At the r2SCAN level, Pt on Mo's site in MoSi2 [I4/mmm] shows a Bader charge of Pt of -1.20 e, a magnetic moment of Pt of 0.0 μB, a relaxation volume of 1.8 Å³, a shortest Pt-Si distance of 2.65 Å and a shortest Pt-Mo distance of 3.21 Å.

According to RPBE + Boltzmann transport, Heusler MgNi2In [Fm-3m] (remark: the same calculation in r2SCAN missed its lab check) has an electron mean free path at 295 K, as ρλ over the phonon-limited resistivity of 11.1 nm and a current-weighted electron mean free path at 295 K of 14.4 nm.

At the r2SCAN with a full core hole level, an O atom (neighbours Ga at 1.81 Å (which has 4 O), Zn at 2.01 Å (4 O), In at 2.17 Å (6 O)) in amorphous phase of In-Ga-Zn-O with 1:3:2 cation stoichiometry (undefected host, quenched structure no. 1, broadening width 1 eV, energies corrected to reproduce the experimental peak in ZnO) (remark: such values missed their lab check; a learned potential made the glass) shows an onset of the O K-edge absorption (where the cross-section reaches 0.25 Mb) of 531.35 eV, a centroid of the O K-edge absorption (over 528 to 548 eV) of 538.78 eV, a peak energy of the O K-edge absorption (1st of 4 peaks) of 532.9 eV, a peak energy of the O K-edge absorption (2nd of 4 peaks) of 536.0 eV, a peak energy of the O K-edge absorption (3rd of 4 peaks) of 540.3 eV and a peak energy of the O K-edge absorption (4th of 4 peaks) of 543.2 eV.

At the r2SCAN level, Si3Ge (P-4m2) at a substitutional Ga doping level of 1.5×10²¹/cm³ (4.17% of Si positions) (ordered alloy, periodic array of neutral dopants, site beside 2 Si and 2 Ge, at the undoped r2SCAN lattice, site symmetry mm2, no spin-orbit coupling) (remark: not checked against measurements; another form is close in energy, and other methods may prefer it) shows a Fermi level below the valence band edge of 0.402 eV and a Fermi level below the conduction band edge of 0.863 eV.

According to r2SCAN+rVV10, trimethylgallium (TMG) on pristine RuAl(110) (coverage 1.00 per nm², reacted: split into GaCH3 (on Ru), CH3 (on Ru) and CH3 (on Al and Ru), 2 Ga-C bonds opened) (remark: this method missed its lab check; other products may be lower) has a reactive adsorption energy from the gas (negative if exothermic) of -3.15 eV.

At the RPBE on r2SCAN+rVV10 geometries level, tetragonal-phase (P4mm) BaTiO3(001) with SrO-terminated SrRuO3(001) top and bottom contacts shorted together (17-cation-layer film, TiO2 termination, biaxial epitaxial strain of -0.6%, SrRuO3 (cubic perovskite) strained to the film lattice, abrupt monodomain model) (remark: the same calculation in r2SCAN+rVV10 missed its lab check; sensitive to spin; a band edge may be pinned at the Fermi level; includes any change in the interface's bonding) shows a change in the electron barrier on polarization switching (pointing away from the electrode minus toward it) of 0.82 eV.

According to rev-vdW-DF2//r2SCAN+rVV10, the reaction [C6H5N]H* + Mo(NtBu)2(NMe2)2 → [C6H5N]Mo(NtBu)2(NMe2)* + HNMe2 (Mo(NtBu)2(NMe2)2 = bis(tert-butylimido)bis(dimethylamido)molybdenum) at a full inhibitor layer of aniline (bound by aniline → C6H6N* + ½ H2; 4.5 per nm²), less one molecule per cell, on clean TiN(100) (surface cell area 1.78 nm²) (remark: not checked against measurements; an unconfirmed saddle) has a transition-state energy (relative to the separated reactants) of 1.02 eV and an activation barrier (from the adsorbed state) of 1.65 eV.

At the r2SCAN on HSE06 geometries level, Ru substituting for Hf in monoclinic HfO2 [P21/c] (charge 0, spin 1, about C1 symmetry, nucleus: Ru with 6 O at 1.92 to 2.19 Å, part of the defect and with the most spin) (remark: transition-metal guests' couplings missed their lab check; the orbital term is left out, and may be large) shows an isotropic ¹⁰¹Ru hyperfine coupling a of 74.1 MHz and an axial ¹⁰¹Ru hyperfine coupling b (A∥ = a + 2b) of 17.3 MHz.

At the r2SCAN level, an N dangling bond (backed by two Si) near the interface of Si4O5N2 on Si(001) (3.7 Å into the amorphous Si4O5N2 from interface 2, total charge 0, reaction: N-H → bare N + H on a nearby anion) (remark: one path at one site in one model; not checked against measurements) shows a forward barrier of 2.95 eV, a reverse barrier of 0.37 eV and a reaction energy (final less initial state) of 2.57 eV.

At the rev-vdW-DF2 with HSE06 band edges level, the C interstitial in ZnSe (atoms exchanged with reservoirs of the pure elements) (remark: a lower state may be missing; not checked against measurements) shows a formation energy with Fermi level in mid gap of 5.52 eV and a most stable charge with Fermi level in mid gap of 0.00 e.

At the rev-vdW-DF2 level, breakdown of CH3NH2 already adsorbed on copper (111) into CH3* and NH2* (remark: this method missed its lab check) shows an activation barrier from the adsorbed reactant of 2.25 eV and an energy of the transition state relative to the gas-phase reactant of 1.42 eV.

According to ωB97X-D3(BJ), the gas-phase abstraction Ru(C2H5)Cp(CO)2 + OH → Ru(CH3CH)Cp(CO)2 + H2O has a reaction entropy at 298 K and 1 bar of 19.1 J/(mol K) and a zero-point contribution to the reaction enthalpy of -4.3 kJ/mol.